DFT results

Compound & Space group & System & Functional & Frequency below which heat is carried (50%) [cm-1] & Frequency below which heat is carried (90%) [cm-1] \\
\hline
ZrOTe & P4/nmm & 600 K & r2SCAN+rVV10 & 59 & 414 \\
B20 AlPt & P213 & 600 K & DFT (r2SCAN) & 63 & 103 \\
CaZrAs2O8 & I-4m2 & 600 K & DFT (r2SCAN) & 81 & 207 \\
Cs2RbV3F12 & P-1 & at 300 K & r2SCAN+U & 94 & 402 \\
Cr4MnZnS8 & F-43m & 300 K & DFT (r2SCAN) & 62 & 146 \\
MgIn2SnAs4 & I-42m & at 600 K & r2SCAN+rVV10 & 32 & 78 \\
W2Li2O7 & P-1 & 300 K & DFT (r2SCAN) & 41 & 95 \\
AlCa3N3 & P21/c & 300 K & DFT (r2SCAN) & 73 & 238 \\